Calculated properties

1. Al₆CoRh₂Ru₃(001) in No. 71, thickness t = 12.5 Å: r²SCAN vacuum work function 4.77 eV
2. Ga₄Ag₂PdBa in No. 166, Ni_Pd, substitution level 1/4: GGA-PBEsol electronic DOS in a window of about ±0.4 eV centered on the Fermi energy 0.410 states/eV per atom
3. Zn₂Pd₂Ca in No. 139: HSE electronic DOS in a window of about ±0.2 eV centered on the Fermi energy 0.291 states/eV per atom
4. TaCo2Cu in Fm-3m, Mn substituting for Ta, 1 in 8: r²SCAN electronic DOS in a window of about ±0.4 eV centered on the Fermi energy 0.568 states/eV per atom, spin polarisation of the electronic states near the Fermi level 5.15 %, total spin moment per cell 5.39 μB, maximum site-projected spin moment 3.299 μB
5. Sn₃Mg₆Sr₂ in No. 157, Sn_Mg (q = 0) (10-fold site), 33 atoms/cell: HSE electronic DOS in a window of about ±0.4 eV centered on the Fermi energy 0.244 states/eV per atom
6. SnGaMg₄ in No. 123: GGA-PBEsol (remark: without LO-TO splitting) top zone-centre optical mode 242 cm⁻¹
7. CuRhTi₆ in No. 139: GGA-PBEsol compression modulus 142 GPa
8. MgInBi in F-43m, (110) surface, 5.0 Å film: HSE calculated bandgap energy 0.15 eV
9. Pd₁₈W₂Mg₃Li in No. 107: r²SCAN density 10.92 g/cm^3, average distance from each atom to its closest neighbor 2.719 Å, lattice parameter a 5.518 Å, cell length c 23.60 Å, average distance d_avg from Mg to the 12 nearest atoms 2.793 Å, average distance d_avg from Li to the 12 nearest atoms 2.780 Å
10. ReTl₂Cl₂Br₄(001) in No. 12, thickness t = 17.7 Å: GGA-PBEsol (remark: not the ground state) surface energy γ 0.07 J/m2
11. AuFeSr₂O₆ in No. 148: r²SCAN (remark: not the ground state) magnetization M 0.50 μB/atom
12. Ta₂MnF₁₂ in No. 2: rVV10 lowest optical-branch frequency at the BZ center (negative for an imaginary mode) 58.40 cm⁻¹
13. PtCaRa₂O₆ in No. 225: r²SCAN+SOC electronic DOS in a window of about ±0.4 eV centered on the Fermi energy 0.584 states/eV per atom
14. MgHgPb2As4 in C2: GGA-PBEsol V/N 29.4 Å3/atom
15. tantalum monoboride in No. 63, Cd_Ta, substitution level 1/14: LAK (remark: doubtful: it includes the strain energy of another functional's geometry) ΔE_sub 4.83 eV
16. Cd₅S₃Te₂ in No. 8, Se_S (site 2 of 3), substitution level 1/9: N12 calculated HOMO-LUMO energy gap ΔEHL 0.026 eV
17. cesium magnesium tribromide in No. 194: PBEsol+D3(BJ) E_f -2.08 eV atom⁻¹
18. HfTlS₂F in No. 11: LDA (remark: doubtful: it includes the strain energy of another functional's geometry) E_f -1.84 eV atom⁻¹
19. Ba3Ca in P4/mmm: GGA-PBEsol electronic DOS in a window of about ±0.4 eV centered on the Fermi energy 1.501 states/eV per atom
20. Zr₇HfTi in No. 187: AM05 E_f 0.01 eV atom⁻¹
21. Ir₄ScLa₂Sb₃ in No. 21, Pd_Ir (site 1 of 3), substitution level 1/12: optB86b-vdW electronic DOS in a window of about ±0.4 eV centered on the Fermi energy 0.667 states/eV per atom
22. Ni₃PdPt₂Fe₂ in No. 12: GGA-PBEsol calculated bandgap energy 0.00 eV
23. MnZr₃Sc₃Sb₂ in No. 189: r²SCAN calculated bandgap energy 0.00 eV
24. HgCd₄S₃Te₂ in No. 8, Hg_Te (q = 0) (next to 3 Cd and 1 Hg), 30-atom supercell, elemental reference states: GGA-PBEsol E_f 1.79 eV
25. Hg₃Cd₅Se₆Te₂ in No. 1, Va_Te (q = 0) (next to 2 Cd and 2 Hg), 32-atom supercell, elemental reference states: SevenNet-0 (machine-learned potential) E_f 1.46 eV
26. Ba2GaSnAs in P21/m: r²SCAN (remark: doubtful: the gap is so narrow that the bands may be crossed or inverted) calculated direct gap Eg,dir 0.387 eV
27. Zn₅AuPd₄(110) in No. 123, thickness t = 6.1 Å: PET-OMat-S (machine-learned potential) surface energy γ 1.10 J/m2
28. FeAl2 in Fddd, Mn substituting for Fe, 1 in 16: r²SCAN+rVV10 (remark: doubtful: the moment doesn't fit the electron count, so bands are partly filled on this k-mesh) total spin moment per cell 0.852 μB, maximum site-projected spin moment 2.264 μB
29. Al₁₁RuY in No. 12, Lu_Y, substitution level 1/4: HSE electronic DOS in a window of about ±0.4 eV centered on the Fermi energy 0.346 states/eV per atom
30. SrMg2Cu2Sn2 in R-3m: TM electronic DOS in a window of about ±0.2 eV centered on the Fermi energy 0.238 states/eV per atom
31. HfSnPtS6 in P3m1, Ge substituting for Sn, 1 in 4: r²SCAN+D3(BJ) ΔE_sub 0.84 eV
32. AlNb₄SiC₂(11-20) in No. 187, thickness t = 6.3 Å: HISS vacuum work function 3.79 eV